Computed values

At the transition-state theory on r2SCAN+rVV10 level, the reaction Ru(EtCp)2 → C14H17Ru* + H* (by C-H scission; Ru(EtCp)2 = bis(ethylcyclopentadienyl)ruthenium) at a full inhibitor layer of C6H6 (bound by C6H6 → C6H6*; 2.5 per nm²) on clean (0001) surface of ruthenium (1.57 nm² cell, gas at 10 Pa) (remark: not checked against measurements; includes a rearrangement of the surface; the inhibitors move aside, over an unknown barrier; with estimated vibrations) shows an Arrhenius activation energy at 250 °C, relative to the adsorbed state of 1.40 eV, a log10 of the first-order pre-exponential factor for reaction of the adsorbed species in s⁻¹ at 250 °C of 12.8, a lg(k/s⁻¹) for the reaction starting from the adsorbed state, 250 °C of -0.7, a log10 of the back-reaction rate constant in s⁻¹ at 250 °C of 6.5 and a log10 of the reactive sticking coefficient at 250 °C of -12.2.